| Formula | Symmetry | Method | Result |
|---|---|---|---|
| Ti3Pd4Zn2 | C2/m | DFT (r2SCAN) | nearest-neighbour Pd–Zn distance 2.68 Å; nearest-neighbour Ti–Pd distance 2.68 Å |
| K8BaSe6 | I-42m, no. 121 | r2SCAN+rVV10 | distance between nearest selenium atoms 2.80 Å; nearest-neighbour Ba–Se distance 3.15 Å; nearest-neighbour K–Se distance 3.33 Å |